Simulation summary

## cubic diamond (carbon), Mg–vacancy pair, charge +1, spin 3/2, about C2h symmetry, nucleus: Mg with 6 C at 2.09 to 2.10 Å, part of the defect, 2.1 Å from the atom with the most spin
HSE06 results
remark: a state with opposed spins is lower; the ground state is unsure; the isotropic part lacks core polarization
principal value of A(²⁵Mg) with the lowest magnitude: 7.89 MHz
magnesium-25 hyperfine interaction along the principal axis of second-strongest coupling: 8.25 MHz
²⁵Mg HFC principal component A_ii (largest in magnitude): 13.6 MHz

## AlN (aluminum nitride), Mg-on-Al substitution paired with a Zr-on-Al substitution, charge +1, spin 1/2, about Cs symmetry, nucleus: Mg with 4 N at 1.99 to 2.18 Å, part of the defect, 2.18 Å from the atom with the most spin
HSE06 results
remark: the isotropic part lacks core polarization
principal value of A(²⁵Mg) with the lowest magnitude: 3.16 MHz
magnesium-25 hyperfine interaction along the principal axis of second-strongest coupling: 9.76 MHz
²⁵Mg HFC principal component A_ii (largest in magnitude): 9.80 MHz